BiCo2BP2O10 in P2_1/m, no. 11 (at 600 kelvin) was studied in r2SCAN+U, where its lattice contribution to the thermal conductivity along a within one grain of size 100 nm equals 1.6 W m⁻¹ K⁻¹, its κ_L along b in a single 100 nm grain equals 1.8 W m⁻¹ K⁻¹ and its intragrain lattice thermal conductivity along c for a grain size of 100 nm equals 1.7 W m⁻¹ K⁻¹.
Within r2SCAN+rVV10, Sr2SiTe2S2 in P2_1/m, no. 11 is found to have a √⟨u²⟩ per Cartesian component for Sr at 0 K of 0.048 angstrom, a √⟨u²⟩ per Cartesian component for Si at 0 K of 0.050 angstrom, a √⟨u²⟩ per Cartesian component for Te at 0 K of 0.044 angstrom and a √⟨u²⟩ per Cartesian component for S at 0 K of 0.054 angstrom.